Computed values

Ni2SnSb (Pbcm) by HSE06 (remark: doubtful: it includes the strain energy of another functional's geometry) -> heat of formation -0.33 eV/atom
BaSnGe (P2/c) by PBEsol -> heat of formation -0.57 eV/atom
Sr2Cu3S4O (Imm2, no. 44) by LDA -> heat of formation -1.18 eV/atom
Co5Al3 (Cmmm, no. 65) by r2SCAN (remark: doubtful: it includes the strain energy of another functional's geometry) -> heat of formation -0.40 eV/atom
SrPd2P4 (I4/mmm, no. 139) by PET-OMAD-S (machine-learned potential) -> heat of formation -0.68 eV/atom
Ag2SbS3 (Imm2, no. 44) by r2SCAN -> heat of formation -0.19 eV/atom
Co6Ga2Al4ZnIn (C2/m, no. 12) by PET-OMat-S (machine-learned potential) -> heat of formation -0.27 eV/atom
SnWMoS6 (Cm, no. 8), two-dimensional crystal, 1-layer slab by r²SCAN+D3(BJ) -> heat of formation -0.57 eV/atom
Y5PtAu4 (P4/mmm, no. 123) by PET-OMat-S (machine-learned potential) -> heat of formation -0.95 eV/atom
Ba4Ag3Al (Pmm2, no. 25) by r2SCAN -> heat of formation -0.23 eV/atom
CaIn2Ge2 (P-3m1, no. 164) by PBEsol -> heat of formation -0.30 eV/atom
HfTaS2Se2 (Cm, no. 8) by HSE06+D3(BJ) (remark: doubtful: it includes the strain energy of another functional's geometry) -> heat of formation -1.33 eV/atom